Simulation summary

Compound & Symmetry & System & Functional & Remark & Result \\
\hline
the gas-phase ligand exchange Sn(CH3)4 + SiH2Cl2 → Sn(CH3)3Cl + SiH2ClCH3 & - & - & transition-state theory with Eckart tunneling on PBE0-D3(BJ)//ωB97X-D3(BJ) & not checked against measurements; part of the path wasn't followed, so the barrier may be higher & log₁₀ of the rate coefficient in cm³ molecule⁻¹ s⁻¹ at 100 °C in the high-pressure limit -35.1; log₁₀ of the rate coefficient in cm³ molecule⁻¹ s⁻¹ at 200 °C in the high-pressure limit -30.8; log₁₀ of the rate coefficient in cm³ molecule⁻¹ s⁻¹ at 300 °C in the high-pressure limit -28.0; log₁₀ of the rate coefficient in cm³ molecule⁻¹ s⁻¹ at 400 °C in the high-pressure limit -26.0 \\
amorphous InGaZnO4 of low density (5.53 g/cm³) & - & O atom (neighbours Zn at 1.92 Å (which has 3 O), In at 2.07 Å (6 O), In at 2.14 Å (4 O); 2.65 Å from the defect) at an O vacancy with one H 2.2 Å away (charge -1; as H on metal; the missing O was bonded to 2 In and 1 Ga; the metals nearest to the vacant site are In at 1.4 Å, In at 1.9 Å, Ga at 2.9 Å, Zn at 3.0 Å and Ga at 3.1 Å) & LAK on r²SCAN geometries & such values missed their lab check; a learned potential made the glass; it may ionize in a larger cell; metals trap two of the electrons, and in HSE06 such forms are almost never as stable as charge +1 & ¹⁷O quadrupole coupling C_Q (eQV_zz/h) 3.98 MHz; η (EFG) 0.34 \\
La$_2$Si$_2$O$_7$ (amorphous) & - & reaction Si-O + HF → Si-F + H-O of one molecule with one Si-O bond, at one 1.6 Å bond picked as typical, with the attacked Si bonded to 4 O, and the leaving O to 1 Si and 2 La at angles of 124° and 134° to the bond, before the molecule comes & r²SCAN+rVV10 & a learned potential made the glass & Bader charge on the attacked Si atom 3.22 e; partial charge (Bader) on the leaving O -1.55 e \\
zircon-type HfSiO$_4$ & - & tin incorporated on the hafnium sublattice, charge +1, spin 1/2, about C1 symmetry, nucleus: Sn with 7 O at 2.04 to 2.22 Å, part of the defect, 2.81 Å from the atom with the most spin & r²SCAN on HSE06 geometries & the isotropic part lacks core polarization & ¹¹⁹Sn isotropic hyperfine parameter 34.9 MHz; anisotropic part (A∥ − a)/2 of the ¹¹⁹Sn hyperfine interaction 2.32 MHz \\
Cl-passivated Si(111) & - & reaction PH3(g) + Cl* → PH2* + HCl(g) (exchange with a surface group; the two bonds swap partners) at a surface Si atom, 1.15 nm² cell & r²SCAN+rVV10 & not checked against measurements & adsorption energy E$_{ads}$ of the reactant (negative = exothermic) -0.14 eV; ΔE from infinitely separated reactants to infinitely separated products 0.48 eV \\
iron impurity at the CSL Σ5 (310)[001] symmetric tilt boundary in fcc copper & - & substituting for Cu 1.1 Å from the boundary plane, one solute atom per 0.81 nm² & DFT (r2SCAN) & this method missed its lab check & dopant or impurity segregation energy, bulk Cu substitutional site as zero (negative if trapped) 0.10 eV \\
3-layer GaS with AbbA BccB AbbA stacking & - & sites lettered from the bottom, anions in capitals & rev-vdW-DF2 & not checked against measurements; this method probably binds layers somewhat too strongly & interlayer adhesion energy per interface 15.86 meV/Å^2 \\
tetragonal GeO$_2$ & - & aluminum in an interstitial position, charge +3, no free-carrier scattering, 1e20 defects/cm³, averaged over directions & HSE06 (partly with r²SCAN force constants) + T-matrix and Boltzmann transport & the same calculation in r2SCAN missed its lab check on dopants that give free carriers; the defect's scattering is probably a little low & reduction in lattice thermal conductivity at 300 K 39 %; 300 K thermal resistivity rise due to defects 12 m K/kW \\
Zn-doped InSb (F-43m, 4.5×10²⁰ cm⁻³, 3.12% of In sites substituted) & - & periodic array of neutral dopants, at the undoped r2SCAN+rVV10 lattice, no spin-orbit coupling & TASK on r²SCAN geometries & not checked against measurements & dopant scattering strength for holes 0.25 eV from the band edge at scattering vector 0.48 Å⁻¹, as rms matrix element times cell volume 33 eV Å³ \\
oxidation of the Si-Si bond in the Si(OH)$_3$-Si(GeH$_3$)$_3$ cluster (a model for SiGe) by the HO$_2$⁻ anion in aqueous medium & - & 3 further explicit waters, etchant at 1 mol/L, multistep oxidation & ωB97M-V/C-PCM//B3LYP-D4 & this method missed its lab check & free energy of the pre-reaction complex with respect to the isolated reactants at 25 °C -15.2 kJ/mol; ΔG‡(TS1) vs. separated reactants (Si–O formation, 25 °C) 14.9 kJ/mol; relative Gibbs energy of the intermediate adduct (25 °C, separated reactants taken as zero) -7.9 kJ/mol; ΔG(isolated reactants → TS2) at 25 °C (Si-O formation, Si-Si and O-O cleavage and 2 H transfers in TS2) 18.4 kJ/mol; product-complex free energy at 25 °C, referenced to the free reactants -530.0 kJ/mol \\
(0001)-oriented wurtzite Al$_{0.67}$Sc$_{0.33}$N between shorted (111)-oriented aluminum electrodes & - & 8 cation planes thick, ordered alloy with zigzag chains of the rarer cation, fcc Al strained to fit the film, abrupt single-domain model, polarized from bottom to top, with one N moved from the film's outermost layer into the electrode at the top interface, one per 55 Å², neutral cell, planes counted from the interface that the polarization points away from & r²SCAN+rVV10 & not checked against measurements; an electrode reconstructed & average cation Bader charge in cation layer 7 2.21 e; average cation Bader charge in cation layer 8 1.72 e \\
Ag & Fm$\bar{3}$m, #225 & As solute atom at an Ag lattice site, coherent TB on (111), & PBEsol on rescaled r²SCAN geometries (VASP) & not checked against measurements & E$_{seg}$ at the site nearest the fault plane, negative for binding -0.037 eV \\
amorphous In-Ga oxide (In:Ga = 3:1) & - & In atom (bonded to 5 O at 2.12 to 2.22 Å) (the higher in coupling of 2 such), defect-free, quenched sample 8 & DFT (r2SCAN) & such values missed their lab check, which had only other elements; a learned potential made the glass & nuclear quadrupole interaction constant C_Q(¹¹⁵In) -130 MHz; η (EFG) 0.72 \\
gaseous Sc(NH2)(OEt)2 & - & name: amidodiethoxoscandium & binary-encounter-Bethe (BEB) theory on Hartree-Fock orbitals with an ωB97M-V threshold & not checked against measurements & total electron-impact ionization cross section Q$_{ion}$(10 eV) 0.175 Å²; total electron-impact ionization cross section Q$_{ion}$(12 eV) 0.668 Å²; total electron-impact ionization cross section Q$_{ion}$(15 eV) 2.28 Å²; total electron-impact ionization cross section Q$_{ion}$(20 eV) 6.33 Å²; total electron-impact ionization cross section Q$_{ion}$(30 eV) 12.5 Å²; total electron-impact ionization cross section Q$_{ion}$(50 eV) 18.0 Å² \\
a-HfOF$_2$ & - & reaction Hf* + 4 F* + 4 SiH4(g) → Hf vacancy + HfH4(g) + 4 SiH3F(g) at a top Hf atom (originally bonded to 6 F), 1.39 nm² cell & r²SCAN+rVV10 & this method missed its lab check on which materials etch; one site of one small amorphous model & net reaction energy per atom removed 7.95 eV \\
amorphous indium gallium zinc oxide with an atomic ratio of In:Ga:Zn = 3:1:1 & - & O atom (bonded to 2 In and 1 Ga; 3.36 Å from the defect) at an O vacancy with one H 2.2 Å away (charge -1; as H on metal; the missing O was bonded to 4 In; the metals nearest to the vacant site are In at 1.8 Å, In at 2.0 Å, In at 2.4 Å, In at 2.6 Å and In at 3.7 Å) & LAK on r²SCAN geometries & such values missed their lab check; a learned potential made the glass; it may ionize in a larger cell; metals trap two of the electrons, and in HSE06 such forms are almost never as stable as charge +1 & ¹⁷O quadrupole coupling C_Q (eQV_zz/h) 4.80 MHz \\
amorphous indium gallium zinc oxide with an atomic ratio of In:Ga:Zn = 5:1:3 & - & O atom (neighbours Zn at 1.90 Å (which has 4 O), Zn at 2.01 Å (4 O), Zn at 2.03 Å (4 O), In at 2.29 Å (5 O); 3.36 Å from the defect) at an O vacancy (charge +2; the missing O was bonded to 2 In and 2 Zn; nearest metals In at 2.1 Å, Zn at 2.4 Å, In at 2.6 Å, Zn at 2.8 Å and Zn at 2.8 Å) & r²SCAN with a full core hole & such values missed their lab check; a learned potential made the glass; includes a lasting rearrangement of the glass & E$_{onset}$(with defect) − E$_{onset}$(without defect) for the same atom's O K-edge absorption -0.18 eV; O K-edge NEXAFS centroid shift referenced to the same atom without the defect 0.03 eV \\
zinc-blende InP & F-43m & Ir on In's site, in its lowest form at each charge & hybrid DFT (HSE06) & - & ΔE^f (q = +1, E$_F$ = E$_v$, hydrostatic, ΔV/V$_0$ = -1.5%) -100 meV; ΔE^f (q = +1, E$_F$ = E$_v$, hydrostatic, ΔV/V$_0$ = +1.5%) 96 meV; change in defect formation energy at -2% biaxial strain in the (001) plane, most favorable orientation, charge state +1, Fermi level at the VBM -165 meV; change in defect formation energy at +2% biaxial strain in the (001) plane, most favorable orientation, charge state +1, Fermi level at the VBM 177 meV; ΔE$_{form}$ (-1% strain, uniaxial stress ∥ [110], q = +1, E$_F$ at VBM, most stable orientation) 9 meV; ΔE$_{form}$ (+1% strain, uniaxial stress ∥ [110], q = +1, E$_F$ at VBM, most stable orientation) 17 meV \\
near-interface O vacancy in HfSiO$_4$/Si(001) & - & 0.7 Å into the amorphous HfSiO4 from interface 2, the lower (001) face of Si against HfSiO4, at a site bonded to 2 Hf + 1 Si & HISS & one site in one model; not converged with the cell's size; a lower structure may be missing; the same calculation in HSE06 missed its lab check & effective correlation energy U (negative for negative-U behavior), charge state +1 -0.12 eV \\
3C-SiC & F-43m & Cr on C's site, charge +2, 2 unpaired electrons, Cr relaxed off the site, like an interstitial beside a vacancy, no free-carrier scattering, 1e20 defects/cm³ & HSE06 (partly with r²SCAN force constants) + T-matrix and Boltzmann transport & the same calculation in r2SCAN missed its lab check on dopants that give free carriers; the defect's scattering is probably a little low; leaves out scattering by the defect's spin or reorientation; from a small supercell, whose images affect the defect strongly; the force constants are rough & mean phonon-defect scattering rate τ⁻¹ at 2 THz from the force-constant perturbation V$_K$ alone 1.0 ns⁻¹; mean phonon-defect scattering rate τ⁻¹ at 3 THz from the force-constant perturbation V$_K$ alone 9.5 ns⁻¹; mean phonon-defect scattering rate τ⁻¹ at 4 THz from the force-constant perturbation V$_K$ alone 140 ns⁻¹; mean phonon-defect scattering rate τ⁻¹ at 6 THz from the force-constant perturbation V$_K$ alone 190 ns⁻¹; mean phonon-defect scattering rate τ⁻¹ at 8 THz from the force-constant perturbation V$_K$ alone 210 ns⁻¹; mean phonon-defect scattering rate τ⁻¹ at 12 THz from the force-constant perturbation V$_K$ alone 170 ns⁻¹ \\
aqueous cleavage of the Si-C bond of Si(OH)3-CH2SiH3 (a cluster model of SiC or SiCO) by HF with H3O⁺ & - & 3 further explicit waters, etchant at 1 mol/L, its parts already together, dissociative path & PBE0-D3(BJ)/SMD//B3LYP-D4 & this method missed its lab check & free energy of the pre-reaction complex with respect to the isolated reactants at 25 °C 14.2 kJ/mol \\
indium zinc oxide (amorphous, 1 In per 1 Zn) & - & Zn atom (neighbours O at 1.99, 2.00 and 2.06 Å; H at 1.66 Å; nearest metal Zn at 2.91 Å; 1.66 Å from the defect) at an O vacancy with one H 2.2 Å away (charge -1; as H on metal; the missing O was bonded to 2 In and 1 Zn; the metals nearest to the vacant site are Zn at 1.7 Å, In at 1.7 Å, In at 1.9 Å, Zn at 3.1 Å and Zn at 3.5 Å) & r²SCAN ΔSCF & not checked against measurements; a learned potential made the glass; it may ionize in a larger cell; metals trap two of the electrons, and in HSE06 such forms are almost never as stable as charge +1; without the cell's charged background, about 0.2 eV higher per unit of positive charge & Zn 2p core-level binding energy shift relative to the Zn average in the defect-free film -0.40 eV \\
AlN & - & tungsten incorporated on the aluminum sublattice, net spin 3 μB at charge 0 and 4 μB at charge -1 & HISS & the spin is unsure; such values missed their lab check & energy released on relaxing charge state 0 from the equilibrium geometry of charge state -1 to its own 0.96 eV; Huang–Rhys factor in charge state 0, starting from the geometry of charge state -1 27; effective phonon energy ħΩ in charge state 0, along the 0/-1 configuration coordinate 30 meV; energy released on relaxing charge state -1 from the equilibrium geometry of charge state 0 to its own 0.73 eV; Huang–Rhys factor in charge state -1, starting from the geometry of charge state 0 22; effective phonon energy ħΩ in charge state -1, along the 0/-1 configuration coordinate 26 meV \\
(10$\bar{1}$0) surface of LaCl$_3$ & - & ligand transfer Cl* + Zn(C2H5)2 → C2H5* + ZnCl(C2H5), which hands C2H5 to a top La atom (originally bonded to 8 Cl), 1.96 nm² cell & r²SCAN+rVV10 & - & zero-point energy correction to the activation barrier, relative to the adsorbed state -0.06 eV; zero-point energy correction to the transition-state energy, relative to the separated reactants -0.02 eV; change in zero-point energy on adsorption, before reaction 0.04 eV; zero-point correction to ΔE$_r$, non-interacting reactants to non-interacting products -0.02 eV \\